Simulation summary

When the (211) facet of NbVMn4 [F-43m] is calculated with DFT-r2SCAN, the surface energy γ is 2.17 J m⁻².
When the (111) surface of Sc3HfH8 [Pm-3m] is calculated with DFT-r2SCAN, the surface energy γ is 1.08 J m⁻².
We ran DFT-r2SCAN on the (001) facet of FeNi2 [Cmcm] and found that its surface energy γ is 2.14 J m⁻².
We ran DFT-r2SCAN on the (02-21) facet of Nb6Mn6ZnGaSi4 [P3] and found that its surface energy γ is 2.34 J m⁻².
When the (113) facet of ScFeC [P4_2/mmc] is calculated with DFT-r2SCAN, the surface energy γ is 1.88 J m⁻².
We ran DFT-r2SCAN on the (111) facet of PbInTiS4 [Pnma] and found that its surface energy γ is 0.41 J m⁻².
When the (101) facet of ordered MgTe0.75S0.25 [Pmm2] is calculated with r2SCAN+rVV10, the surface energy γ is 0.62 J m⁻².
We ran DFT-r2SCAN on the (102) surface of HfZr3O8 [P-1] and found that its surface energy γ is 1.48 J m⁻².